We ran scalar-relativistic r2SCAN on an isolated pair of neutral Ni and Cd atoms (lowest electronic state found, spin-unrestricted) (remark: spin-contaminated, so the true ground state's may differ) and found that its number of excess majority-spin electrons at a distance of 0.3 Å is 0.00, its number of excess majority-spin electrons at a distance of 0.45 Å is 2 and its number of excess majority-spin electrons at a distance of 1.8 Å is 0.00. We ran ωB97X-D3(BJ) on gaseous In(NH2)2 (name: diamidoindium) and found that its centre-to-ligand In–N distance is 2.056 angstrom and its angle N-In-N is 112 deg. When the reaction NiCp(NO)* → Ni(NO)* + (Cp)* on Ni/Si-terminated NiSi(111) is calculated with rev-vdW-DF2 (remark: this method missed its lab check; DFT didn't follow the whole path), the intrinsic activation energy of the surface step, from the adsorbed reactant is 1.15 eV and the apparent activation energy relative to the gas-phase reactant is -1.62 eV. We ran HSE06 + Boltzmann transport with a constant mean free path on Pd4BaB [Pnma] (r2SCAN-relaxed structure, b < a < c) (remark: not checked against measurements) and found that its three-axis-averaged transverse orbital Δρ/ρ(0) at Bℓ = 100 T nm (ℓ the mean free path) is 4.5 %, its three-axis-averaged transverse orbital Δρ/ρ(0) at Bℓ = 1000 T nm (ℓ the mean free path) is 110 %, its orbital LMR at B × MFP = 100 T nm (mean of three axes) is 2.4 % and its orbital LMR at B × MFP = 1000 T nm (mean of three axes) is 38 %. When interstitial hydrogen in amorphous indium gallium zinc oxide (In:Ga:Zn = 2:3:1) (charge -1 (hydroxyl), O–Ga bond lengths 2.02, 2.04 and 2.23 Å, H to next O 2.46 Å) is calculated with r2SCAN (remark: a learned potential made the glass; this method's wavenumbers just missed their lab check), the ν_O-H (harmonic) is 3631 cm^-1, the O–H distance is 0.969 angstrom and the Bader charge of H is 0.55 e. When gaseous LaF (name: lanthanum monofluoride) is calculated with ωB97M-V//ωB97X-D3(BJ) (remark: not checked against measurements; spin-contaminated), the vertical electron affinity (VEA) is 0.64 eV, the adiabatic electron affinity EA_ad is 0.64 eV and the VDE of the anion is 0.74 eV. When the gas-phase reaction Ta2Br10 → 2 TaBr5 is calculated with optB88-vdW//PBE0-D3(BJ) (remark: not checked against measurements), the ΔH_diss(298 K) is 50.0 kJ mol⁻¹. When a phosphorus–vacancy defect pair (P_{Si}–V_{Si}) in alpha-quartz silica [P3221] (charge 0, spin 1/2, about C1 symmetry, nucleus: P with 4 O at 1.45 to 1.58 Å, part of the defect, 3.87 Å from the atom with the most spin) is calculated with r2SCAN on HSE06 geometries (remark: the isotropic part lacks core polarization), the A_iso(³¹P) is -0.31 MHz and the dipolar ³¹P hyperfine coupling T (A∥ = A_iso + 2T) is 0.53 MHz. We ran rev-vdW-DF2 on r2SCAN+rVV10 geometries on the reaction Si-O + H2O → Si-OH + H-O of one molecule with one Si-O bond in vitreous Y2Si2O7 (for one 1.57 Å Si–O bond chosen for a low-energy transition state, attacked Si bonded to 4 O, leaving O bonded to 1 Si and 1 Y with a bond angle of 139°) (remark: not checked against measurements; a learned potential made the glass; other bonds change too; the search is unsure in glasses with a metal; includes a lasting rearrangement of the glass) and found that its energy of the pre-reaction complex relative to the gas-phase molecule and the bare glass is -0.91 eV. We ran PBEsol on a rutile cell of 8 TiO2 formula units in which 1 Be and 2 Ta occupy Ti sites (most stable configuration found, fully relaxed cell, monoclinic Cm, parent rutile axes with a ≤ b, monodomain, constant strain, T = 0 K) (remark: the same calculation in r2SCAN+rVV10 missed its lab check; the rutile cell is partly reconstructed; the cell is polar, so this may be a frozen ferroelectric's response; undoped rutile TiO2 comes out much too soft) and found that its minimum principal static relative permittivity is 51.9, its middle principal value of the diagonalised static permittivity tensor is 59.0 and its static relative permittivity εr (maximum principal value) is 103. When the reaction AlH2(CH3CH(CH3)O)* → AlH(CH3CH(CH3)O)* + H* on Al-terminated γ-TiAl(110) is calculated with rev-vdW-DF2 (remark: this method missed its lab check; the saddle has no imaginary mode on a rigid slab), the intrinsic activation energy of the surface step, from the adsorbed reactant is 0.03 eV and the apparent activation energy relative to the gas-phase reactant is -2.34 eV. We ran B3LYP-D4/C-PCM on the NH3-promoted aqueous-phase hydrolysis of the Ti-O linkage in the Ti(OH)3-OTi(OH)3 cluster representing TiO2 (extra explicit H2O: 3, etchant: 1 mol/L, reaction type: hydrolysis) (remark: this method missed its lab check; the metal has fewer neighbors than in many solids, so may react far more easily than its film; the metal may hold too few waters; ωB97M-V's barriers on metals are below measured ones; forms with a further bridge, which can be much lower, were left out) and found that its Gibbs free energy rise ΔG (25 °C, between the two barrier-defining points of ωB97M-V) is 49.1 kJ mol⁻¹.